Calculated properties

According to r²SCAN, Si diffusion along the (21-31) twin boundary in hcp Ru (remark: this method missed its lab check) has a segregation energy, E_seg, with respect to the most stable bulk site in Ru (negative for attraction) of -1.13 eV. According to GGA-PBEsol, Zn diffusion along the coincidence interface of Ru(0001) with Si-terminated 3C-SiC(111) (lattices matched 4:3 by surface cells, in-plane rotation 30°, SiC lattice strained to fit by 1.4% and 1.4%) (remark: the same calculation in r2SCAN missed its lab check; an idealized interface) has a segregation energy, E_seg, with respect to the most stable bulk site in Ru (negative for attraction) of -0.69 eV. At the RPBE level, H diffusion along the coincidence interface of Ru(0001) with TiN(001) (lattices matched 16:11 by surface cells, in-plane rotation 4.3°, TiN lattice strained to fit by 3.1% and -0.2%) (remark: the same calculation in r2SCAN missed its lab check; an idealized interface) shows a segregation energy, E_seg, with respect to the most stable bulk site in Ru (negative for attraction) of -0.13 eV.